First-principles data

formula & space group & theory & averaged LO-phonon energy E$_{LO}$ [meV] \\
\hline
CuPt-ordered In$_{0.5}$Ga$_{0.5}$P & R3m & DFT (r2SCAN) & 44 \\
rhombohedral Zn$_2$P$_2$Se$_6$ & R$\bar{3}$ & r²SCAN+rVV10 and r²SCAN & 19 \\
chalcopyrite CuBSe$_2$ & - & DFT (r2SCAN) & 49 \\
BaAgTeF & P4/nmm & r²SCAN+rVV10 and r²SCAN & 24 \\
tetragonal BaCa$_2$Ti$_2$H$_{14}$ & I4/mmm & DFT (r2SCAN) & 63 \\
tetragonal BaBr$_2$F$_8$ & I$\bar{4}$ & DFT (r2SCAN) & 34 \\
orthorhombic BaYCuSe$_3$ & Cmcm & r²SCAN+rVV10 and r²SCAN & 23 \\
rhombohedral ordered GeTe$_{0.875}$Se$_{0.125}$ & R3m & r²SCAN+rVV10 and r²SCAN & 19 \\